Computed values

DFT-HSE06 predicts that Pt substituting for Co at the type-B CoSi₂(111)/Si(111) interface (1.95×10¹⁴ per cm²) (remark: an idealized interface; the same calculation in r2SCAN failed its lab check) has an electron barrier of 0.53 eV and a hole barrier of 0.63 eV.

r2SCAN+rVV10 predicts that Be(0001)/RbHgF₃(110) (remark: this method failed a lab check: work of separation) has a work of separation of 1.69 J/m².

DFT-HSE06 predicts that H as an interstitial at the interface of Ge on Si(110) (1.59×10¹⁴ per cm²) has a segregation energy (from the interior of Si) of 0.04 eV, a segregation energy (from the interior of Ge) of 0.06 eV and a partition energy (inside Ge less inside Si) of -0.02 eV.

HSE06+SOC gives the CdSe/Hg₀.₁₈₇₅Zn₀.₈₁₂₅Se₀.₁₂₅Te₀.₈₇₅ heterojunction, (001) orientation, at the in-plane lattice constant of GaSb an electron barrier from the first layer into the second of 0.773 eV, a hole barrier from the first layer into the second of -0.808 eV, a calculated first layer's gap of 1.388 eV and a calculated second layer's gap of 1.353 eV.

r2SCAN with HSE06 band edges gives a-Al₂O₃ with a crystalline Zr₃Mo metal gate, interfacial oxygen 7 nm⁻² (remark: a learned potential made the glass; doubtful) a hole barrier of 5.318 eV.

r2SCAN+rVV10 predicts that R-3m PtTe(0001) on I41/amd ZrSiO4(100) (remark: this method failed a lab check: work of separation) has a work of separation of 0.37 J/m².

HSE06+SOC gives the Ga₀.₁₈₇₅Al₀.₈₁₂₅As/Al₀.₄₃₇₅In₀.₅₆₂₅P heterojunction, (001) orientation, at the in-plane lattice constant of GaAs an electron barrier from the first layer into the second of -0.004 eV, a hole barrier from the first layer into the second of 0.240 eV, a calculated first layer's gap of 1.967 eV and a calculated second layer's gap of 2.203 eV.

r2SCAN+rVV10 gives Cu₃Sn(100)/SnSe(100) [Pnma] (remark: this method failed a lab check: work of separation) a work of separation of 0.70 J/m².

DFT-r2SCAN predicts that crystalline TaVN2 on amorphous HfO2 with 2 O/nm² between them (remark: a learned potential made the glass) has a work function of the parted electrode of 4.601 eV and a unrelaxed work of separation of 3.411 J/m².

r2SCAN+rVV10 with HSE06 band edges gives a δ-NbN(100) contact on Sb₂S₃(100) (remark: this method failed a lab check: a barrier's change between two metals on one substrate) an electron barrier of 0.15 eV and a hole barrier of 1.64 eV.

r2SCAN+rVV10 with HSE06 band edges predicts that Fm-3m CsH(100) on Fd-3m Ge(100) has a valence offset (film less substrate) of -0.79 eV and a conduction offset (film less substrate) of 1.76 eV.

dielectric-dependent PBE0 predicts that amorphous Hf0.5Mg0.5O1.29N0.14 on GaN (remark: a learned potential made the glass) has a calculated insulator gap of 5.290 eV.